[r2SCAN] low-density amorphous InGaZnO4 (4.75 g/cm³), O atom (bonded to 1 In, 1 Ga and 1 Zn; 2.98 Å from the defect) at an O vacancy holding one H (charge +1; as H on metal; the missing O was bonded to 1 In and 3 Zn; nearest metals Zn at 1.9 Å, In at 1.9 Å, Zn at 2.0 Å, Zn at 3.1 Å and Zn at 3.2 Å) (remark: not checked against measurements; a learned potential made the glass; without the cell's charged background, about 0.2 eV higher per unit of positive charge; with the core hole its sign may differ): initial-state chemical shift of the O 1s binding energy from its mean in the defect-free film = 0.15 eV, initial-state O 1s core-level binding energy shift relative to the same atom in the defect-free structure = 0.04 eV